First-principles data

r²SCAN ΔSCF gives a sodium atom occupying a cadmium lattice site complexed with a vacant cadmium site ($\mathrm{Na_{Cd}}$–$\mathrm{Va_{Cd}}$) in zinc-blende CdTe (F-43m, No. 216) (charge -1, atom: Cd with 3 Te at 2.76 to 2.78 Å, 5.1 Å from the defect) (remark: such values missed their lab check, which had only other elements) a core-level Cd 3d binding-energy shift (relative to the perfect crystal) of 0.36 eV, an initial-state part of the Cd 3d shift (relative to the perfect crystal) of 0.29 eV and a final-state (screening) part of the Cd 3d shift (relative to the perfect crystal) of 0.07 eV.